AlN(10-10) with all outermost Al and N atoms singly capped by F and H respectively, etch step *AlF + HF(g) → *AlF-F + H (on 1 N) (HF splitting its H-F bond), 0.93 nm² cell
functional: HSE06-D3(BJ)//r2SCAN+rVV10
remark: the saddle covers only a later part of the step
computed electronic gap of the thin slab model at the TS geometry, counting surface states: 6.02 eV

hydroxylated α-cristobalite SiO2(101) (single silanols, 4.9 OH/nm²), reaction O-H* + GeCl4 → O-GeCl3* + HCl (first ligand exchange), 1.63 nm² cell
functional: HSE06-D3(BJ)//r2SCAN+rVV10
computed E_LUMO − E_HOMO of the thin slab before the step (surface states counted): 7.75 eV
E_HOMO (slab, vs. vacuum, before reaction): -9.19 eV
pre-reaction slab LUMO (vs. vacuum): -1.44 eV
computed E_gap (thin slab, incl. surface states, TS): 5.00 eV
computed thin-slab band gap including surface states after the reaction and removal of any gaseous product: 6.36 eV
E_HOMO − E_vac of the slab after the reaction step with any gaseous product removed: -8.98 eV

Si(111):H (1 H per top Si), etch step (*Si)Si(OH)3 + HCl(g) → *SiH + SiCl(OH)3(g) (HCl breaking the last Si-Si back bond), 1.15 nm² cell
functional: HSE06-D3(BJ)//r2SCAN+rVV10
remark: its k-points omit Γ, so the gap may be too wide
computed thin-slab energy gap before the reaction step, taking surface states into account: 1.85 eV
HOMO level of the slab before the etch step (E_vac = 0): -5.28 eV
E_LUMO (slab, before reaction, vs. vacuum): -3.43 eV
computed electronic gap of the thin slab model at the TS geometry, counting surface states: 1.86 eV
computed thin-slab band gap including surface states after the reaction step and removal of any gaseous product: 1.85 eV
E_HOMO − E_vac of the slab (after the step, any gaseous product desorbed): -5.27 eV

pristine (0001) facet of β-phase Si3N4, etch step *Si + *NH2 + HF(g) → *Si-F + NH3(g) (HF turning NH2 into NH3; once the site has reacted with 2 HF), 1.50 nm² cell
functional: HSE06-D3(BJ)//r2SCAN+rVV10
remark: the surface is metastable, as it has a lower form
computed thin-slab energy gap before the reaction step, taking surface states into account: 3.45 eV
HOMO level of the slab before the etch step (E_vac = 0): -6.68 eV
E_LUMO (slab, before reaction, vs. vacuum): -3.22 eV

a-Si2N2O with coverages of 1.7 nm⁻² for NH2, 3.4 nm⁻² for OH and 3.4 nm⁻² for NH, etch step (*NH)2(*O)SiF + HF(g) → (*NH)2SiF2 + *OH (HF breaking the Si-O back bond), at the Si that starts bonded to F at 1.59, O at 1.64, N at 1.69 and N at 1.71 Å, whose 1.64 Å bond breaks, 1.18 nm² cell
functional: HSE06-D3(BJ)//r2SCAN+rVV10
remark: one patch of a glass that a learned potential made; one site of one small amorphous model; the surface is metastable, as it has a lower form
computed thin-slab energy gap before the reaction step, taking surface states into account: 5.19 eV
HOMO level of the slab before the etch step (E_vac = 0): -6.20 eV
E_LUMO (slab, before reaction, vs. vacuum): -1.01 eV
computed electronic gap of the thin slab model at the TS geometry, counting surface states: 5.26 eV

fluorinated monoclinic ZrO2(-111), with 18.0 F per nm², etch step *ZrF5 + HF(g) → *ZrF5-F + H (on 1 O) (HF splitting its H-F bond), 1.33 nm² cell
functional: HSE06-D3(BJ)//r2SCAN+rVV10
remark: a surface atom is also pulled from its site; the surface is metastable, as it has a lower form
computed thin-slab energy gap with the products still on the surface, taking surface states into account: 5.70 eV

Ge(111), with one Cl on each top Ge atom, etch step (*Ge)3GeCl + H2O(g) → (*Ge)3Ge(OH) + HCl(g) (H2O replacing Cl), 1.25 nm² cell
functional: HSE06-D3(BJ)//r2SCAN+rVV10
remark: its k-points omit Γ, so the gap may be too wide
computed thin-slab energy gap before the reaction step, taking surface states into account: 1.72 eV
HOMO level of the slab before the etch step (E_vac = 0): -6.54 eV
E_LUMO (slab, before reaction, vs. vacuum): -4.81 eV
computed electronic gap of the thin slab model at the TS geometry, counting surface states: 1.73 eV
computed thin-slab band gap including surface states after the reaction step and removal of any gaseous product: 1.73 eV
E_HOMO − E_vac of the slab (after the step, any gaseous product desorbed): -6.47 eV